crystal	system	functional	remark	result
the aqueous cleavage of the Si-N bond of Si(OH)3-NHBH2 (a cluster model of SiBN) by HF2⁻	3 further explicit waters, etchant at 1 mol/L, associative path	DLPNO-CCSD(T)/CBS//B3LYP-D4 plus ωB97M-V/SMD solvation	this method missed its lab check; the change with temperature is unreliable; ωB97M-V's Si-N barriers are far below those from measured etch rates	log₁₀(k_TST/s⁻¹) per bond (80 °C, [etchant] = 1 M) 1.4
OH⁻-mediated Ge–Si bond scission in the SiGe model cluster GeH(SiH3)F-SiH3 in water	associative attack at 1 molar etchant, with 3 more water molecules included explicitly	ωB97M-V/C-PCM//B3LYP-D4	this method missed its lab check; the change with temperature is unreliable; rough, as its top isn't a saddle; a lower path may exist; ωB97M-V's barriers for Ge and SiGe are far above those from measured etch rates	log₁₀(k_TST/s⁻¹) per bond (80 °C, [etchant] = 1 M) -9.8
aqueous cleavage of the In-N bond of [In(OH)3-NH2]⁻ (a cluster model of InN in an alkali) by acid hydrolysis with H3O⁺	3 additional explicit water molecules, 1 M etchant, hydrolysis	PBE0-D3(BJ)/SMD//B3LYP-D4	this method missed its lab check; the change with temperature is unreliable; the metal has fewer neighbors than in many solids, so may react far more easily than its film; the metal may hold too few waters; ωB97M-V's barriers on metals are below measured ones	log₁₀(k_TST/s⁻¹) per bond (80 °C, [etchant] = 1 M) 6.8; log₁₀(k_TST/s⁻¹) per bond (160 °C, [etchant] = 1 M) 8.0
scission by aqueous HF2⁻ of the Hf–N bond in a Hf(OH)3-NH2 cluster modeling the oxidized surface of hafnium nitride	3 additional explicit water molecules, 1 M etchant, pathway in which the metal first binds the incoming group	ωB97M-V/C-PCM//B3LYP-D4	this method missed its lab check; the change with temperature is unreliable; the metal has fewer neighbors than in many solids, so may react far more easily than its film; the metal may hold too few waters; ωB97M-V's barriers on metals are below measured ones	log₁₀(k_TST/s⁻¹) per bond (80 °C, [etchant] = 1 M) 3.2
Si–Ge bond cleavage in SiH2(GeH3)-GeH3 (SiGe cluster model) by HF2⁻ and NH4⁺ in aqueous solution	reactants plus 3 explicit H2O, preformed etchant complex conc. 1 M, associative mechanism	r²SCAN-D4/SMD//B3LYP-D4	this method missed its lab check; the change with temperature is unreliable; rough, as its top isn't a saddle; ωB97M-V's barriers for Ge and SiGe are far above those from measured etch rates	common logarithm of the transition-state theory (TST) rate per bond per second with 1 molar pre-associated etchant at 80 °C -1.3
aqueous cleavage of the B-N bond of B(OH)2-NHBH2 (a cluster model of boron nitride) by HF with H3O⁺	reactants plus 3 explicit H2O, preformed etchant complex conc. 1 M, associative mechanism	LC-ωPBE-D3(BJ)/SMD//B3LYP-D4	this method missed its lab check; the change with temperature is unreliable	common logarithm of the transition-state theory (TST) rate per bond per second with 1 molar pre-associated etchant at 80 °C 1.9
H3PO4 attack on an InCl2(H2O)-SbH2 cluster representing InSb with In–Sb bond rupture in aqueous medium	3 additional explicit water molecules, 1 M etchant, pathway in which the metal first binds the incoming group	LC-ωPBE-D3(BJ)/SMD//B3LYP-D4	this method missed its lab check; the change with temperature is unreliable; the metal has fewer neighbors than in many solids, so may react far more easily than its film; the metal may hold too few waters; ωB97M-V's barriers on metals are below measured ones	log₁₀(k_TST/s⁻¹) per bond (80 °C, [etchant] = 1 M) 0.2; log₁₀(k_TST/s⁻¹) per bond (160 °C, [etchant] = 1 M) 0.6
HF2⁻-mediated Ge–Si bond scission in the SiGe model cluster GeH(SiH3)2-SiH3 in water	extra explicit H2O: 3, etchant: 1 mol/L, pathway: direct, no adduct	PBE0-D3(BJ)/SMD//B3LYP-D4	this method missed its lab check; the change with temperature is unreliable; ωB97M-V's barriers for Ge and SiGe are far above those from measured etch rates	log₁₀(k_TST/s⁻¹) per bond (80 °C, [etchant] = 1 M) -14.4
aqueous-phase hydrolysis of the Ta-O linkage by water in the TaO(OH)2-OTaO(OH)2 cluster representing Ta2O5	extra explicit H2O: 3, medium: pure water, reaction: hydrolysis	PBE0-D3(BJ)/SMD//B3LYP-D4	this method missed its lab check; the change with temperature is unreliable; the metal has fewer neighbors than in many solids, so may react far more easily than its film; the metal may hold too few waters; ωB97M-V's barriers on metals are below measured ones; forms with a further bridge, which can be much lower, were left out	log10 of the pseudo-first-order Eyring rate constant per bond in s⁻¹ at 80 °C in pure water 4.4; log10 of the pseudo-first-order Eyring rate constant per bond in s⁻¹ at 160 °C in pure water 6.0
breaking of the Si-O bond of SiF2-O by HF under aqueous conditions in strained SiO2 modeled as the cyclic cluster SiF2O(SiH2O)	associative attack at 1 molar etchant, with 3 more water molecules included explicitly	PBE0-D3(BJ)/SMD//B3LYP-D4	this method missed its lab check; the change with temperature is unreliable; rough, as its top isn't a saddle	log₁₀(k_TST/s⁻¹) per bond (80 °C, [etchant] = 1 M) 6.2
Ga–O bond cleavage in Ga(OH)2(H2O)-OGa(OH)2(H2O) (a cluster model of Ga2O3) by HF together with H3O⁺ in aqueous solution	pathway with the new ligand coordinating to the metal first, 3 additional explicit waters, preformed etchant complex at 1 mol/L	r²SCAN-D4/SMD//B3LYP-D4	this method missed its lab check; the change with temperature is unreliable; the metal has fewer neighbors than in many solids, so may react far more easily than its film; the metal may hold too few waters; ωB97M-V's barriers on metals are below measured ones; forms with a further bridge, which can be much lower, were left out	common logarithm of the transition-state theory (TST) rate per bond per second with 1 molar pre-associated etchant at 80 °C 5.6
aqueous cleavage of the Hf-N bond of Hf(NH2)3-NHHf(NH2)3 (a cluster model of a nitrogen-rich nitride of Hf) by H2O2 (keeping its O-O bond)	3 additional explicit water molecules, 1 M etchant, pathway in which the metal first binds the incoming group	LC-ωPBE-D3(BJ)/SMD//B3LYP-D4	this method missed its lab check; the change with temperature is unreliable; rough, as its top isn't a saddle; the metal has fewer neighbors than in many solids, so may react far more easily than its film; the metal may hold too few waters; ωB97M-V's barriers on metals are below measured ones; forms with a further bridge, which can be much lower, were left out	log₁₀(k_TST/s⁻¹) per bond (80 °C, [etchant] = 1 M) 4.9